AlB2-type MnB₂, Mn-site As, 1 in 8; DFT (PBEsol) (remark: not the ground state; doubtful: it relaxed to a cell whose proportions differ from the given one's by over 8%); substitution energy: 5.46 eV
Cd₅S₃Se₂ (Cm), S-site As (site 1 of 2), 1 in 9; hybrid DFT (HSE06) (remark: doubtful: it includes the strain energy of another functional's geometry); substitution energy: 2.60 eV
Ni₂PTe₂ (P6₃/mmc), Ni-site Al, 1 in 12; PET-OMat-S (machine-learned potential) (remark: doubtful: it includes the strain energy of another functional's geometry); substitution energy: -0.21 eV
rhombohedral Al₄C₃, Al-site Li (site 2 of 2), 1 in 16; DFT (PBEsol); substitution energy: 2.06 eV
Sc4IrPt2Zn (R-3m), La substituting for Sc (8-fold site), 1 in 16; r2SCAN+SOC (remark: doubtful: it includes the strain energy of another functional's geometry); substitution energy: 1.38 eV
Hf₇C₃ (R-3m), Hf-site Zr (site 4 of 4), 1 in 28; r2SCAN+SOC (remark: doubtful: it includes the strain energy of another functional's geometry); substitution energy: 0.06 eV
SnGe₂Si₃N₈ (R-3m), N-site O (next to 1 Ge and 3 Si), 1 in 16; AM05 (remark: doubtful: it includes the strain energy of another functional's geometry); substitution energy: -1.49 eV
Mg₃Sc₂Au₂Zn (P-4m2), Zn-site Hg, 1 in 4; MS-B86bl (remark: doubtful: it includes the strain energy of another functional's geometry); substitution energy: -0.31 eV